ordered Cs1.5Rb0.5PtCl6 [No. 115]
functional: PBE
V/N: 32.2 A^3/atom